trigonal barium metatantalate (space group P-31m, #162), ruthenium dopant on a tantalum site (Ru_{Ta}), Ru doping level: 16.7%
functional: vdW-DF2
remark: doubtful
calculated largest Eg near the Fermi energy: 1.725 eV
measured: undoped BaTa2O6 (orthorhombic): band gap 4.1 eV

tetragonal Lu1 Pb2 (space group I4/mmm, #139), (100) slab, thickness t = 5.8 Å
functional: hybrid DFT (HSE06)
calculated band gap: 0.0 eV

orthorhombic Sn2 Sr1 Te3 (space group Immm, #71), (100) slab, thickness t = 9.1 Å
functional: hybrid DFT (HSE06)
calculated band gap: 1.4 eV

Ag4CuZn5 (space group P4/mmm), (101) surface, 11.5 Å film
functional: vdW-DF-C09
WF: 3.9 eV

monoclinic Ge2 O8 Si1 Sn1 (space group P2/m, #10), neutral germanium monovacancy (V_{Ge}), 48-atom cell, μi = μi(pure element)
functional: r²SCAN+rVV10
remark: doubtful: it includes the strain energy of another functional's geometry
ΔEf: 12.3 eV

hexagonal Ga3 O9 Sc1 Y2 (space group P63, #173)
functional: hybrid DFT (HSE06)
crystal density: 5.410 g cm⁻³
average nearest-neighbor distance ⟨dNN⟩: 1.984 angstrom
a-axis lattice constant: 5.920 angstrom
length of lattice vector c: 11.65 angstrom
Y–neighbour distance averaged over the 7 closest atoms: 2.303 angstrom
Sc–neighbour distance averaged over the 7 closest atoms: 2.223 angstrom

Hf2 Pt1 Se4 Te2, bismuth dopant on a tellurium site (Bi_{Te}) (next to 2 Hf and 1 Pt) in a sheet, sublattice concentration 1/10
functional: MS-B86bl
calculated largest Eg near the Fermi energy: 0.438 eV
calculated energy gap between occupied and unoccupied states: 0.000 eV

tetragonal Al1 Nb5 W4 (space group P4/mmm, #123), (101) slab, thickness t = 9.5 Å
functional: hybrid DFT (HSE06)
WF: 3.9 eV